Calculated properties

At the PBEsol level, a neutral Va_{V} center in vanadium molybdenum boride (V2MoB6) (P6/mmm, #191) (pure-element reservoirs, 54-atom supercell) shows a formation energy of 1.97 eV.
According to LDA, indium gallium aluminum nitride (InGa2Al2N5) (I4mm, #107) (remark: doubtful: the gap is so narrow that the bands may be inverted) has a mean electron effective mass of 0.50 m_e.
According to PBEsol, the (11-20) facet of cesium lead bismuth chloride (CsPbBiCl6) (P312, #149) (7.3 Å thick layer) has an electron affinity of 3.30 eV.
At the PBEsol level, YbPdZn (Pnma) shows a theoretical band gap of 0.00 eV.
At the PET-MAD-S 1.6 (machine-learned potential) level, BaMgCdPAs (Cmc2_1, #36) shows a formation energy of -0.87 eV/atom.
At the r2SCAN+SOC level, Nb4Mo5 (P-3m1) shows a density of states within about 0.4 eV of the Fermi level of 0.547 states/eV per atom.
According to r2SCAN, the (100) surface of CaRh2GaGe (I4mm) (6.2 Å film) has a surface energy of 1.59 J/m2.
At the LDA+U level, P substituting for Zn (4-fold site) in Zn2TiO4 (P4322) (1 in 8) shows a net spin moment of the cell of 1 μB and a largest spin moment on one atom of 0.441 μB.
At the PBEsol level, aluminum gallium carbide (Al3GaC3) (Pm, #6) (remark: doubtful: it relaxed to a cell whose proportions differ from the given one's by over 8%) shows an onset of strong absorption (10 per μm) of 3.160 eV, a reflectance at 589 nm of 28.63 %, a refractive index at 589 nm of 3.302, an extinction coefficient at 589 nm of 0.017, a refractive index at 193 nm of 2.409 and an extinction coefficient at 193 nm of 2.174.
At the r2SCAN level, La4Sc4Ge4CN (Cmmm, #65) shows a density of states within about 0.4 eV of the Fermi level of 0.489 states/eV per atom and an energy of mixing from La2Sc2Ge2N and La2Sc2Ge2C in the I4/mmm structure of -3.610 meV/atom.
According to vdW-DF-C09, Cd3SnS2Se2 (Pmm2) has a density of states within about 0.4 eV of the Fermi level of 0.127 states/eV per atom.
According to LDA, AuN2Se (P-1) (remark: doubtful: it includes the strain energy of another functional's geometry) has a formation energy of 0.01 eV/atom.